Simulation summary

amorphous HfO2 with 6.7 OH per nm², reaction CHO2* + H2O → HCOOH + OH* at a full inhibitor layer of HCOOH (bound by HCOOH + OH* → CHO2* + H2O; 6.7 per nm²), 1.19 nm² cell; HSE06-D3(BJ)//r2SCAN+rVV10 (remark: r2SCAN+rVV10 missed its lab check on layers' densities and losses; a higher saddle may lie on the way; an unconfirmed saddle; one patch of a glass that a learned potential made); activation barrier relative to the adsorbed state 1.24 eV; energy of the transition state with respect to the separated reactants 0.59 eV